DFT results

Task: estimate the r²SCAN result for RuCo₄Al₅ (P4/mmm).
Answer: ρ(300 K) 7 uOhm cm

Q: What does r²SCAN give for Co₃Si (P6₃/mmc) (-2.4% uniaxial strain along [0001])?
A: The electronic DOS in a window of about ±0.2 eV centered on the Fermi energy is 0.924 states/eV per atom, the strain energy is 8.766 meV/atom and the σ_uniaxial (tensile > 0) is -11.71 GPa.